DFT (PBE) run on ordered AlP₀.₅As₀.₅ in R3m, No. 160, neutral missing aluminum atom (next to 1 As and 3 P), 52-atom supercell finished: mean outward relaxation of the nearest neighbours around the defect = -0.125 Å, maximum atomic displacement in the host lattice = 0.414 Å
DFT (PBE) run on ordered Ga₀.₅Al₀.₅P₀.₅Sb₀.₅ in R3m, No. 160, neutral antimony on the gallium site, 28-atom supercell finished: mean outward relaxation of the nearest neighbours around the defect = 0.241 Å, maximum atomic displacement in the host lattice = 0.324 Å
r2SCAN meta-GGA run on Al₁₂MoNb₂Ta in Pmmm, No. 47, neutral missing aluminum atom (site 6 of 6), 32-atom supercell finished: mean outward relaxation of the nearest neighbours around the defect = -0.057 Å, maximum atomic displacement in the host lattice = 0.133 Å
r2SCAN meta-GGA run on ordered In₀.₅Ga₀.₅As₀.₇₅Sb₀.₂₅ in Pm, No. 6, neutral gallium on the arsenic site (site 3 of 3), 32-atom supercell finished: mean outward relaxation of the nearest neighbours around the defect = -0.058 Å, maximum atomic displacement in the host lattice = 0.075 Å